Calculated properties

r²SCAN run on amorphous InGaZnO4 of low density (5.24 g/cm³), 15 O atoms (those within 4 Å of the defect) at an O vacancy holding one H (charge -1; as H on metal; the missing O was bonded to 1 In, 2 Ga and 1 Zn; nearest metals Zn at 1.6 Å, In at 2.0 Å, Ga at 2.3 Å, In at 3.2 Å and Ga at 3.4 Å) (remark: not checked against measurements; a learned potential made the glass; it may ionize in a larger cell; metals trap two of the electrons, and in HSE06 such forms are almost never as stable as charge +1; without the cell's charged background, about 0.2 eV higher per unit of positive charge) finished: average O 1s XPS binding-energy shift (initial-state approximation, referenced to the same atoms without the defect) = -0.11 eV